{"formula": "β-Si3N4", "sg": "P63/m", "case": "B on Si's site next to C on Si's site, charge +1, spin 1, about Cs symmetry, nucleus: N with 1 B at 1.57 Å and 2 Si at 1.73 Å, 2.45 Å from the atom with the most spin, mean of 2 alike", "xc": "DD-PBE0 on HSE06 geometries", "¹⁴N Fermi contact hyperfine constant [MHz]": 6.05, "dipolar hyperfine coupling T of ¹⁴N (A∥ = A_iso + 2T) [MHz]": 2.73, "quadrupolar coupling constant CQ for nitrogen-14 [MHz]": -2.20, "N↑ − N↓ in the atom's Voronoi cell [electrons]": 0.094}
{"formula": "wurtzite GaN", "case": "V_Ga–Ge_Ga center, charge -1, spin 1/2, about Cs symmetry, nucleus: N with 4 Ga at 1.94 to 1.98 Å, 2.97 Å from the atom with the most spin, mean of 2 alike", "xc": "PBEsol on HSE06 geometries", "¹⁴N Fermi contact hyperfine constant [MHz]": 3.18, "dipolar hyperfine coupling T of ¹⁴N (A∥ = A_iso + 2T) [MHz]": 2.00, "quadrupolar coupling constant CQ for nitrogen-14 [MHz]": 0.01, "N↑ − N↓ in the atom's Voronoi cell [electrons]": 0.037}
{"formula": "sinoite (Si2N2O)", "case": "H_i–B_Si center, charge -1, spin 1/2, about C1 symmetry, nucleus: N with 3 Si at 1.72 Å, 2.63 Å from the atom with the most spin", "xc": "DD-PBE0 on HSE06 geometries", "remark": "this charge is never the stable one", "¹⁴N Fermi contact hyperfine constant [MHz]": 4.67, "dipolar hyperfine coupling T of ¹⁴N (A∥ = A_iso + 2T) [MHz]": 1.57, "quadrupolar coupling constant CQ for nitrogen-14 [MHz]": -2.29, "N↑ − N↓ in the atom's Voronoi cell [electrons]": 0.025}
{"formula": "wurtzite AlN", "sg": "P6_3mc", "case": "V_Al–C_N center, charge -1, spin 1/2, about Cs symmetry, nucleus: N with 3 Al at 1.80 to 1.83 Å, 3.44 Å from the atom with the most spin, mean of 2 alike", "xc": "DD-PBE0 on HSE06 geometries", "remark": "this charge is never the stable one", "¹⁴N Fermi contact hyperfine constant [MHz]": 4.64, "dipolar hyperfine coupling T of ¹⁴N (A∥ = A_iso + 2T) [MHz]": 3.22, "quadrupolar coupling constant CQ for nitrogen-14 [MHz]": 0.71, "N↑ − N↓ in the atom's Voronoi cell [electrons]": 0.065}